First-principles data

Compound  Symmetry  Case  Theory  Magnetic moment on the Cu atom [μ_B]  V_rel [Å^3]  Closest Cu-C contact [Å]  Closest Cu-Al contact [Å]  Closest Cu-Ta contact [Å]
hexagonal Ta2AlC  No. 194  copper replacing tantalum (CuTa)  r²SCAN  0.0  -1.7  2.35  2.60  3.04